First-principles data

Q: What does r²SCAN molecular dynamics give for one impact of a neutral 50 eV Ar atom on Cl-passivated 2×1 Si(100) surface with each dimer atom capped by a single Cl (incident along the normal, aimed at a point 0.1 Å from the highest atom, which is Cl, on a line that passes 0.10 Å from Cl 1.9 Å above the top and 0.67 Å from Si at the top, slab at 0 K, depths below the host's highest atom, negative above it) (remark: one trajectory, not a mean)?
A: The projectile depth d(t = 54.7 fs) is -3.02 Å, the projectile depth d(t = 92.1 fs) is -3.31 Å, the projectile depth d(t = 133.7 fs) is -3.69 Å, the projectile depth d(t = 173.9 fs) is -4.13 Å and the projectile depth d(t = 215.9 fs) is -4.62 Å.

Task: estimate the r²SCAN molecular dynamics result for one impact of a neutral 15 eV He atom on clean (100) surface of tungsten (normal impact, aim point at in-plane distances of 1.46 and 1.59 Å from two outermost-layer W atoms, sample at 0 K, depths referenced to the topmost host atom, negative outward) (remark: one trajectory, not a mean).
Answer: projectile depth d(t = 17.8 fs) 0.65 Å, projectile depth d(t = 18.4 fs) 0.67 Å, projectile depth d(t = 37 fs) 1.70 Å, projectile depth d(t = 56.4 fs) 0.66 Å, projectile depth d(t = 70.9 fs) -0.95 Å and projectile depth d(t = 84.9 fs) -3.42 Å

Q: What does r²SCAN molecular dynamics give for one impact of a neutral 25 eV Ar atom on rearranged a-Si3N4 + F + NH system (incident along the normal, aimed at a point 0.1 Å from the middle of the widest gap between the top atoms, on a line that passes 0.24 Å from H 1.7 Å below the top and 0.37 Å from N 2.5 Å below the top, slab at 0 K, depths below the host's highest atom, negative above it) (remark: one trajectory, not a mean; a learned potential made the glass)?
A: The projectile depth d(t = 1.2 fs) is -1.22 Å, the projectile depth d(t = 7.1 fs) is -0.57 Å, the projectile depth d(t = 13 fs) is 0.08 Å, the projectile depth d(t = 19.7 fs) is 0.75 Å, the projectile depth d(t = 24.3 fs) is 1.13 Å and the projectile depth d(t = 27.8 fs) is 1.36 Å.

Q: What does r²SCAN molecular dynamics give for one impact of a neutral 25 eV Ar atom on Cl-terminated Si0.5Ge0.5(100)-(2×1) (one Cl per dimer atom) (incident along the normal, aimed at a point 0.1 Å from the highest atom, which is Cl, on a line that passes 0.10 Å from Cl 2.0 Å above the top and 0.75 Å from Ge at the top, slab at 0 K, depths below the host's highest atom, negative above it) (remark: one trajectory, not a mean)?
A: The projectile depth d(t = 1.2 fs) is -5.71 Å, the projectile depth d(t = 7.1 fs) is -5.06 Å, the projectile depth d(t = 13 fs) is -4.41 Å, the projectile depth d(t = 19.3 fs) is -3.77 Å, the projectile depth d(t = 25.9 fs) is -3.31 Å and the projectile depth d(t = 38.2 fs) is -3.22 Å.

Q: What does r²SCAN molecular dynamics give for one impact of a neutral 25 eV Ar atom on fluorinated (-111) surface of monoclinic HfO2 with 18.3 fluorine atoms per square nanometer (incident along the normal, aimed at a point 0.1 Å from the middle of the widest gap between the top atoms, on a line that passes 1.73 Å from F 1.0 Å above the top and 1.85 Å from F 0.3 Å above the top, slab at 0 K, depths below the host's highest atom, negative above it) (remark: one trajectory, not a mean)?
A: The projectile depth d(t = 1.2 fs) is -3.90 Å, the projectile depth d(t = 7.1 fs) is -3.25 Å, the projectile depth d(t = 13 fs) is -2.60 Å, the projectile depth d(t = 19.1 fs) is -1.95 Å, the projectile depth d(t = 25.6 fs) is -1.32 Å and the projectile depth d(t = 30.4 fs) is -1.03 Å.

Task: estimate the r²SCAN molecular dynamics result for one impact of a neutral 6.8 eV Xe atom on clean (111) surface of platinum (angle to normal: 45°, impact parameters: 1.31 Å and 1.61 Å (two top-layer Pt atoms), slab temperature: 0 K, depth origin: topmost host atom, positive downward) (remark: one trajectory, not a mean).
Answer: projectile depth d(t = 1.3 fs) -4.24 Å, projectile depth d(t = 24 fs) -3.72 Å, projectile depth d(t = 44.4 fs) -3.26 Å, projectile depth d(t = 64.8 fs) -2.80 Å, projectile depth d(t = 85.7 fs) -2.35 Å and projectile depth d(t = 108.4 fs) -1.97 Å

Q: What does r²SCAN molecular dynamics give for one impact of a neutral 5 eV Ar atom on graphite(0001) (incident at 60° from the normal, on a line that passes 1.80 Å from C at the top and 0.95 Å from C at the top, slab at 0 K, depths below the host's highest atom, negative above it) (remark: one trajectory, not a mean)?
A: The projectile depth d(t = 72.8 fs) is -2.26 Å, the projectile depth d(t = 88.4 fs) is -2.37 Å, the projectile depth d(t = 104 fs) is -2.57 Å, the projectile depth d(t = 119.6 fs) is -2.82 Å, the projectile depth d(t = 150.7 fs) is -3.34 Å and the projectile depth d(t = 166.3 fs) is -3.61 Å.

Task: estimate the r²SCAN molecular dynamics result for one impact of a neutral 25 eV Ar atom on clean (110) surface of molybdenum (normal incidence, aimed 0.1 Å from the center of the widest gap in the top layer, impact parameters 1.56 and 1.72 Å to two top-layer Mo atoms, slab temperature 0 K, depth measured from the topmost host atom (negative above it)) (remark: one trajectory, not a mean).
Answer: projectile depth d(t = 48.8 fs) -0.06 Å, projectile depth d(t = 116.5 fs) -0.93 Å, projectile depth d(t = 137.1 fs) -1.59 Å, projectile depth d(t = 156.3 fs) -2.24 Å and projectile depth d(t = 193.9 fs) -3.54 Å

Q: What does r²SCAN molecular dynamics give for one impact of a neutral 5 eV F atom on rearranged form of amorphous SiO2 with F (incident along the normal, aimed at a point 0.1 Å from the highest Si atom, on a line that passes 0.89 Å from F 0.8 Å above the top and 0.10 Å from Si 0.4 Å below the top, slab at 0 K, depths below the host's highest atom, negative above it) (remark: one trajectory, not a mean; a learned potential made the glass)?
A: The projectile depth d(t = 1.3 fs) is -3.55 Å, the projectile depth d(t = 10.1 fs) is -2.92 Å, the projectile depth d(t = 19 fs) is -2.30 Å, the projectile depth d(t = 24.8 fs) is -1.95 Å, the projectile depth d(t = 32.3 fs) is -1.66 Å and the projectile depth d(t = 47 fs) is -1.26 Å.

Q: What does r²SCAN molecular dynamics give for one impact of a neutral 25 eV H atom on clean (0001) surface of ruthenium (normal impact on a slab at 0 K, aimed 0.1 Å away from the topmost Ru, with a top Ru atom 0.10 Å off the incident axis and another Ru, 2.0 Å deep, 1.48 Å off it, signed depth from the topmost host atom, negative outward) (remark: the pseudopotentials make the closest collision's repulsion too high; one trajectory, not a mean; leaves out the loss to the electrons, which may be larger)?
A: The projectile depth d(t = 0.1 fs) is -2.81 Å, the projectile depth d(t = 1 fs) is -2.18 Å, the projectile depth d(t = 1.9 fs) is -1.55 Å, the projectile depth d(t = 2.8 fs) is -0.93 Å, the projectile depth d(t = 3.3 fs) is -0.76 Å and the projectile depth d(t = 4.4 fs) is -1.24 Å.